DFT results

Within rev-vdW-DF2, the band of the rock of CH3 bonded to Al (the higher in wavenumber of 2 such; 2 modes per cell) at the reacting site after the step O-H* + AlMe3 → O-AlMe2* + CH4 on amorphous InGaZnO4 with a surface OH density of 6.9 nm⁻² (cell area 1.2 nm²) (remark: not checked against measurements; one small patch, and a learned potential made the glass; the product may have lower forms) is found to have an infrared intensity (per cell, field normal to the surface) of 20 km/mol.
Within PBEsol, the band of the skeletal bend at N bonded to two C and Si (mixed with the motion of the slab's own bonds; one mode per cell) at the reacting site after the step Si-H* + Hf(NEtMe)4 → Si-NEtMe* + HfH(NEtMe)3 on dimerized Si(100) slab (2×1 reconstruction, one terminal H per dimer atom) (cell area 1.2 nm²) (remark: not checked against measurements; the product may have lower forms; less sure, as it couples to atoms that were held) is found to have an infrared intensity (per cell, field normal to the surface) of 0.4 km/mol.
Within PBEsol, the band of the rock of CH3 bonded to O (mixed with the O-C stretch of CH3 bonded to O; 5 modes per cell) at the reacting site after the step O-H* + O-Hf(OMe)3* → (O)2Hf(OMe)2* + MeOH (earlier: Hf(OMe)4 monomer binds at O-H and loses OMe as MeOH) on amorphous SiO2 with 4.1 OH per nm² (1.5 nm² cell) (remark: not checked against measurements; one small patch, and a learned potential made the glass; the product may have lower forms; rough, from few k-points) is found to have an infrared intensity (per cell, summed over both in-plane directions) of 240 km/mol.
The band of the skeletal bend at CH bonded to two C and Ru (the 3rd highest in wavenumber of 3 such; 3 modes per cell) at the reacting site after the step RuCp2 → Ru(C5H5)* + C5H5* on adsorbate-free Ru(0001) (cell area 1.0 nm²) was studied in r²SCAN+rVV10 (remark: not checked against measurements; the product may have lower forms), where its infrared intensity (per cell, field normal to the surface) equals 0.0 km/mol.
Within rev-vdW-DF2, the band of the Ru-C stretch of CH bonded to two C and Ru (mixed with the Ru-C stretch of C bonded to three C and Ru; one mode per cell) at the reacting site after the step N-H* + Ru(EtCp)(dmpd) → N-Ru(EtCp)* + Hdmpd (dmpd = 2,4-dimethylpentadienyl) on β-Si3N4(0001) covered with NH2 (6.0 nm⁻²) and NH (6.0 nm⁻²) (cell area 1.5 nm²) (remark: not checked against measurements; the product may have lower forms; less sure, as it couples to atoms that were held) is found to have an infrared intensity (per cell, field normal to the surface) of 0.7 km/mol.